Simulation summary

pristine (111) facet of Ir, ordered monolayer of the sulfonic acid C4H10O3S (R-SO3H → RSO3* + ½ H2, R = butyl), coverage 5.24 molecules nm⁻², 1 per surface cell by BEEF-vdW on rev-vdW-DF2 geometries (remark: not checked against measurements) => work function of the uncoated surface 5.72 eV
bare CoSi2(111), ending in a Si-Co-Si trilayer, ordered monolayer of the phosphonic acid C6H7O3P (R-PO(OH)2 → RPO3H* + ½ H2, R = phenyl), coverage 4.1 molecules nm⁻², 2 per surface cell by r2SCAN+rVV10 on rev-vdW-DF2 geometries (remark: not checked against measurements) => work function of the uncoated surface 5.34 eV